DFT results

YBiO4 (space group P2/c) | HSE06 | calculated Eg^dir: 2.21 eV
Cu2AuTaTe4 (space group P-42m) | HSE06 | calculated Eg^dir: 2.12 eV
HNO3 (space group Cm) | HSE06 | calculated Eg^dir: 6.12 eV
Mg3Te2I2 (space group P-3m1) | HSE06 | calculated Eg^dir: 3.29 eV | bandgap calculated with spin–orbit coupling (SOC): 2.13 eV
ordered GeTe0.8Se0.2 (space group R3m) | HSE06 | calculated Eg^dir: 0.95 eV
ordered Hf0.5Ti0.5O2 (space group C2/c) | HSE06 | calculated Eg^dir: 4.91 eV
LiZn3AlO8H8Br4Cl2 (space group P1) | HSE06 | calculated Eg^dir: 2.82 eV | bandgap calculated with spin–orbit coupling (SOC): 2.66 eV
LaY3O6 (space group Ia-3) | HSE06 | calculated Eg^dir: 5.56 eV | bandgap calculated with spin–orbit coupling (SOC): 5.46 eV | density: 5.32 g cm⁻³ | energy above the lowest-energy combination of other phases: 26 meV/atom
ordered Hg0.25Cd0.5Zn0.25Sb (space group Pc) | HSE06 | calculated Eg^dir: 0.49 eV | density: 7.20 g cm⁻³ | energy above the lowest-energy combination of other phases: 30 meV/atom
Y4Al4O11 (space group P1) | HSE06 | calculated Eg^dir: 3.01 eV | bandgap calculated with spin–orbit coupling (SOC): 2.77 eV
NbI4 (space group Cmc21) | HSE06 | calculated Eg^dir: 1.01 eV
LaCo4Sn3Sb9 (space group P1) | HSE06 | calculated Eg^dir: 0.43 eV